Q: What does DFT-r2SCAN give for tetragonal CoNiSi4 (P4/mmm)?
A: The temperature coefficient of resistance (TCR) at 300 K is 0.43 % per K, the 77 K resistivity is 0.50 uOhm cm, the resistivity of a 8 nm nanowire along the most favorable of the three axes at 300 K is 23 uOhm cm, the electronic mean free path λ at T = 300 K weighted by contribution to the current is 24 nm, the τ_Drude (300 K) is 23 fs and the electron thermal conductivity ke at 300 K (WF law) is 120 W m⁻¹ K⁻¹.

Q: What does DFT-r2SCAN give for 2H-YCuO2 (P6_3/mmc) (for T = 300 K)?
A: The median mean free path Λ of thermal energy carriers is 200 nm, the median vg (heat carriers) is 3.4 km/s and the median lifetime of heat-carrying phonons is 48 ps.

Task: estimate the r²SCAN + SOC result for mobile electrons in monoclinic PtP2O7 (P2_1/c).
Answer: maximum S²σ/τ at 300 K 11 ×10¹⁰ W/(m K² s), maximum S²σ/τ at 600 K 28 ×10¹⁰ W/(m K² s) and maximum S²σ/τ at 900 K 41 ×10¹⁰ W/(m K² s)

Task: estimate the DFT-r2SCAN result for Pd3Te2 (R32).
Answer: ρ (I ∥ a) at 300 K 18 uOhm cm and resistivity ρc at T = 300 K 18 uOhm cm

Q: What does PBEsol+U give for melilite-type Eu2MnSi2O7?
A: The maximum longitudinal piezoelectric stress coefficient is 0.07 C/m2, the maximum d33 over all directions is 0.8 pC/N, the maximum piezoelectric strain constant in shear is 3.0 pC/N, the absolute hydrostatic piezoelectric constant dh is 0.0 pC/N, the maximum longitudinal g coefficient is 8.7 mV m/N and the largest electromechanical coupling k_t² is 0.0 %.

Q: What does DFT-r2SCAN give for trigonal Ba2Cu2AlF11 (P3_2)?
A: The magnetic moment per atom is 0.00 Bohr magnetons per atom.

Q: What does r²SCAN+rVV10 give for tetragonal ZrTe4 (P4/mcc)?
A: The average self-force constant of Zr is 156 N/m and the average self-force constant of Te is 92 N/m.

Task: estimate the r²SCAN + SOC result for holes in CaMoO4 (I41/amd) (remark: The holes are so heavy that they may hop rather than move in bands, which the calculation assumes).
Answer: Seebeck coefficient at 300 K and a carrier concentration of 1e+18 cm⁻³ 788 uV/K, Seebeck coefficient at 300 K and a carrier concentration of 1e+19 cm⁻³ 590 uV/K, Seebeck coefficient at 300 K and a carrier concentration of 1e+20 cm⁻³ 392 uV/K and Seebeck coefficient at 300 K and a carrier concentration of 1e+21 cm⁻³ 201 uV/K

Task: estimate the DFT-r2SCAN result for tetragonal TaMoN (P4/nmm).
Answer: Ta-projected mean phonon frequency 149 1/cm, Mo-projected mean phonon frequency 232 1/cm and N-projected mean phonon frequency 532 1/cm

Task: estimate the r²SCAN+U result for orthorhombic LaFeO3.
Answer: root-mean-square displacement of La along one axis at 0 K 0.034 Å, root-mean-square displacement of Fe along one axis at 0 K 0.037 Å and root-mean-square displacement of O along one axis at 0 K 0.058 Å

Task: estimate the HSE06 + SOC result for holes in SrPtGe (P213).
Answer: Seebeck coefficient at 300 K and a carrier concentration of 1e+18 cm⁻³ 6 uV/K, Seebeck coefficient at 300 K and a carrier concentration of 1e+19 cm⁻³ 6 uV/K, Seebeck coefficient at 300 K and a carrier concentration of 1e+20 cm⁻³ 7 uV/K and Seebeck coefficient at 300 K and a carrier concentration of 1e+21 cm⁻³ 7 uV/K

Q: What does r²SCAN+U give for rhombohedral NiAl2GeO6 (R3) (for T = 600 K)?
A: The lattice thermal conductivity (kL) is 8.8 W m⁻¹ K⁻¹, the lattice thermal conductivity κ_pure of isotopically pure material is 8.8 W m⁻¹ K⁻¹, the lattice thermal conductivity κL for 100 nm grains is 6.1 W m⁻¹ K⁻¹, the lattice thermal diffusivity αL is 2.1 mm²/s, the isochoric heat capacity per unit volume is 4.12 MJ/(m³ K) and the heat-capacity-weighted anharmonic linewidth-to-frequency ratio in percent is 2.5.

Q: What does DFT-r2SCAN give for rhombohedral PdSnF6 (R-3)?
A: The vibrational Helmholtz free energy at 50 K is 50 meV/atom, the vibrational Helmholtz free energy at 100 K is 48 meV/atom, the vibrational Helmholtz free energy at 200 K is 34 meV/atom, the vibrational Helmholtz free energy at 298 K is 12 meV/atom, the vibrational Helmholtz free energy at 600 K is -96 meV/atom and the vibrational Helmholtz free energy at 1000 K is -296 meV/atom.

Q: What does DFT-r2SCAN give for monoclinic Cu(IO3)2 (P2_1)?
A: The specific isochoric heat capacity cv at T = 298 K is 0.423 J/g·K.

Task: estimate the r²SCAN+rVV10 result for BaTm2S4 (Pnma).
Answer: root-mean-square displacement of Ba along one axis at 298 K 0.089 Å, root-mean-square displacement of Tm along one axis at 298 K 0.082 Å and root-mean-square displacement of S along one axis at 298 K 0.087 Å

Task: estimate the DFT-r2SCAN result for trigonal BaSr2MgSi2O8 (P-3m1).
Answer: specific isochoric heat capacity cv at T = 298 K 0.493 J/g·K

Task: estimate the HSE06 + SOC result for positive charge carriers (holes) in monoclinic ZnAu2F8 (P2_1/c) (remark: The holes are so heavy that they may hop rather than move in bands, which the calculation assumes).
Answer: Seebeck coefficient at 600 K and a carrier concentration of 1e+18 cm⁻³ 841 uV/K, Seebeck coefficient at 600 K and a carrier concentration of 1e+19 cm⁻³ 643 uV/K, Seebeck coefficient at 600 K and a carrier concentration of 1e+20 cm⁻³ 444 uV/K and Seebeck coefficient at 600 K and a carrier concentration of 1e+21 cm⁻³ 245 uV/K

Task: estimate the DFT-r2SCAN result for triclinic Ag3Cu3P2S8 (P1).
Answer: Ag-projected mean phonon frequency 70 1/cm, Cu-projected mean phonon frequency 111 1/cm, P-projected mean phonon frequency 374 1/cm and S-projected mean phonon frequency 263 1/cm

Task: estimate the r²SCAN + SOC result for electrons in Sm2SCl4 (C2/c).
Answer: Seebeck coefficient at 900 K and a carrier concentration of 1e+18 cm⁻³ -783 uV/K, Seebeck coefficient at 900 K and a carrier concentration of 1e+19 cm⁻³ -584 uV/K, Seebeck coefficient at 900 K and a carrier concentration of 1e+20 cm⁻³ -386 uV/K and Seebeck coefficient at 900 K and a carrier concentration of 1e+21 cm⁻³ -187 uV/K

Q: What does r²SCAN + SOC give for mobile electrons in trigonal MgZn2P2 (P-3m1) (remark: The undoped crystal's own electrons and holes change the coefficient by 10 μV/K or more up to 10¹⁸ per cm³ at 900 K, and the second set's often at heavier doping and lower temperature too. Those values hang on the gap, and on giving electrons and holes the same relaxation time. r2SCAN usually makes a gap too narrow. HSE06 gives these bands a gap of 1.22 eV)?
A: The maximum S²σ/τ at 300 K is 19 ×10¹⁰ W/(m K² s), the maximum S²σ/τ at 600 K is 56 ×10¹⁰ W/(m K² s) and the maximum S²σ/τ at 900 K is 99 ×10¹⁰ W/(m K² s).

Q: What does DFT-r2SCAN give for Ag2ZnSiS4 (Pc) (remark: without LO-TO splitting)?
A: The highest phonon wavenumber at q = 0 (without LO–TO splitting) is 516 1/cm.

Q: What does r²SCAN+rVV10 give for monoclinic Mg3In2F8 (C2/m)?
A: The calculated energy gap is 2.87 eV.

Task: estimate the r²SCAN+U result for triclinic MnCrO3 (P-1) (for T = 300 K).
Answer: frequency ω at which the normalized cumulative κL reaches 50% 98 1/cm and frequency ω at which the normalized cumulative κL reaches 90% 247 1/cm

Task: estimate the DFT-r2SCAN result for tetragonal Mg2ZnN2 (I4/mmm) (for T = 600 K).
Answer: frequency at which the normalised accumulated lattice thermal conductivity for 100 nm crystallites reaches 50% 148 1/cm and frequency at which the normalised accumulated lattice thermal conductivity for 100 nm crystallites reaches 90% 391 1/cm